| compound | symmetry | system | method | remark | result | experiment |
|---|---|---|---|---|---|---|
| Fe | - | (0001) slab, thickness ~8 Å, In replacing the outermost Fe atoms | DFT (PBEsol) | doubtful | average distance from each atom to its closest neighbor 2.376 Å | - |
| Ac2SiBr2 | P-3m1 | - | rVV10 | doubtful | m_h* (harmonic average over directions) 0.569 m₀ | - |
| Mg5Au6Ga | C2/m | neutral Mg-on-Au antisite (next to 6 Au, 1 Ga and 7 Mg), 24-atom cell, from the pure elements | HSE06 hybrid DFT | doubtful: it includes the strain energy of another functional's geometry | defect formation enthalpy ΔH_f 0.7 eV | - |
| Ag4Cu3 intermetallic | I4/mmm | (101) surface, 8.4 Å thick film | SCAN+rVV10 | - | DOS within ~0.2 eV of E_F 0.297 states/eV per atom | - |
| Li2PbS2Se | Cmc21 | - | r2SCAN meta-GGA | - | enthalpy of formation -0.9 eV atom⁻¹ | - |
| CoNiCu6 intermetallic | P3m1 | (11-20) surface, 3.7 Å thick film | DFT (PBEsol) | - | DOS within ~0.2 eV of E_F 0.653 states/eV per atom; spin polarization P close to the Fermi level -49.50 %; highest spin magnetic moment among all atomic sites 1.904 μ_B | - |
| Rb3HCl2 | - | (11-20) slab, roughly 9 Å in thickness, a {110} face of the cubic parent, outermost rubidium substituted with potassium | GAM | - | CBM depth below vacuum 1.1 eV | - |
| ordered Pb2SnMgTe3.5S0.5 | P1 | - | HSE06 hybrid DFT | - | density ρ 6.774 g/cm^3; average distance from each atom to its closest neighbor 2.928 Å; lattice constant a 7.738 Å; unit cell dimension b 8.882 Å; cell length c 8.917 Å; mean interatomic distance between tellurium and its 6 nearest neighbouring atoms 3.187 Å | - |
| MgZr3 | Pmmn | (100) surface, 10.3 Å film | r²SCAN+SOC | - | work function φ 4.1 eV | - |
| Hf3Si2 | P4/mbm | (100) surface, 17.4 Å film | DFT (PBEsol) | - | work function φ 3.9 eV | - |
| Mg4Co intermetallic | I4/m | Cd_{Mg} center, 1 out of 20 | vdW-DF-C09 | doubtful: it includes the strain energy of another functional's geometry | substitution energy -0.2 eV | - |
| MgAgCl3 | P-31m | (10-10) surface, 11.4 Å film | DFT (PBEsol) | - | E_vac − E_VBM 7.0 eV | - |
| LaPdMnGe2 | I-4m2 | - | LDA+SOC | - | DOS within ~0.2 eV of E_F 0.663 states/eV per atom; highest spin magnetic moment among all atomic sites 3.082 μ_B; highest atom-resolved orbital moment m_L in absolute value 0.010 μ_B | - |
| cesium lithium titanium fluoride CsLiTiF6 | P312 | - | PET-MAD-S 1.6 (machine-learned potential) | - | modulus of rigidity (Hill average) 12.36 GPa; E_Hill 32.39 GPa; C11 46.51 GPa; C12 19.42 GPa; C13 19.34 GPa; C33 47.25 GPa | - |
| C38-type MnAlGe | - | - | DFT (PBEsol) | - | DOS within ~0.4 eV of E_F 0.575 states/eV per atom; spin polarization P close to the Fermi level -34.42 %; highest spin magnetic moment among all atomic sites 1.837 μ_B | ordered moment 1.7 μB (Cu2Sb type, for Mn, M(I) site) |
| Cs2ZrCl4Br2 | C2/m | - | HSE06 hybrid DFT | - | mean atomic volume 35 Å³/atom | - |
| cesium magnesium iodide Cs2MgI4 | I4/mmm | (100) surface, 5.8 Å thick film | HSE06 hybrid DFT | - | surface energy 0.1 J m-2 | - |
| LaScAl2 intermetallic | P4/mmm | - | DFT-LDA | doubtful: it includes the strain energy of another functional's geometry | enthalpy of formation -0.4 eV atom⁻¹ | - |
| vacancy-ordered double perovskite K2RuBr6 | - | Cl_{Br} center, 1 out of 24 | DFT-LDA | - | DOS within ~0.4 eV of E_F 0.540 states/eV per atom; spin polarization P close to the Fermi level -57.72 %; net spin magnetic moment per cell 8 μ_B; highest spin magnetic moment among all atomic sites 1.395 μ_B | - |
| ordered SrZr0.5Ti0.5O3 | C2/m | Ti_{Zr}^0 center, 40 atoms per supercell, pure elements as reference | HSE06 hybrid DFT | doubtful: it includes the strain energy of another functional's geometry | defect formation enthalpy ΔH_f 0.9 eV | - |
| Li8O2BrCl3 | Amm2 | - | LAK | - | electron effective mass m* 0.58 m₀ | - |
| scandium hafnium nitride ScHfN2 | R-3m | (11-20) surface, 9.5 Å thick film | HSE12s | - | work function φ 2.8 eV | - |
| Sc4InGeC2 | P-6m2 | Ge_{i}^0 center, 32-site supercell | DFT (PBEsol) | - | DOS within ~0.4 eV of E_F 0.352 states/eV per atom | - |
| indium gallium aluminum antimonide In2Ga3Al2Sb7 | Imm2 | V_{Ga}^0 center (site 1 of 3), 28 atoms per supercell, pure elements as reference | PET-OMat-S (machine-learned potential) | - | defect formation enthalpy ΔH_f 1.9 eV | - |
| strontium iron nitride SrFeN2 | - | (110) slab, roughly 9 angstroms thick, using the ordered phase's crystallographic axes | SOGGA | - | work function φ 2.1 eV | - |
| hexagonal InN | - | - | r2SCAN meta-GGA | - | calculated occupied-unoccupied gap 0.066 eV | - |
| Ca2Mg5As3N2 | I4/mmm | Sn_{As} center (12-fold site), 1 out of 12 | r2SCAN meta-GGA | - | substitution energy 1.5 eV | - |
| ordered Mg0.5Zn0.5O | Pmma | (100) surface, 6.4 Å thick film | r2SCAN meta-GGA | - | CBM depth below vacuum 2.5 eV | - |
| LuVNO | P4/mmm | - | DFT (PBEsol) | - | highest spin magnetic moment among all atomic sites 2.092 μ_B | - |
| iron germanide Fe2Ge | - | (10-10) slab, thickness ~11 Å, Ni replacing the outermost Fe atoms | DFT (PBEsol) | - | work function φ 4.8 eV | - |
| titanium gallium nitride Ti6Ga2N | P4/mmm | B_{i}^0 center, 36-site supercell | v2-sregTM | - | DOS within ~0.4 eV of E_F 0.960 states/eV per atom | - |
| gold silver antimonide AuAgSb | F-43m | - | PET-MAD-S 1.6 (machine-learned potential) | - | isotropic aggregate V_P 2.974 km/s; transverse elastic wave velocity in the polycrystal 0.901 km/s; Debye temperature Θ_D from the average sound velocity 108.3 K | - |